First-principles data

When an O atom (bonded to 3 In at 2.00 to 2.10 Å) in low-density non-crystalline InGaZnO4 (mass density 5.53 g/cm³) (undefected host, quenched structure no. 3) is calculated with r²SCAN with semicore states (remark: such values missed their lab check; a learned potential made the glass), the nuclear quadrupole coupling constant C_Q of ¹⁷O is 6.14 MHz.